Calculated properties

According to r²SCAN, Sc4MnAl3 in Pmmm has a ⟨q$_{Bader}$⟩(Sc) of 1.31 e, a ⟨q$_{Bader}$⟩(Mn) of -1.16 e and a ⟨q$_{Bader}$⟩(Al) of -1.35 e.